Formula, Symmetry, Case, Method, Result
KScO2, R-3m, Vac_Sc defect, HSE06, transition level above valence band (-2/-3) 1.75 eV; transition level below conduction band (-2/-3) 3.61 eV
LaY4In5 (100) surface, P4/mmm, "terminated by 3 In (out of 5 In), with LaY4 beneath", r2SCAN, work function 3.73 eV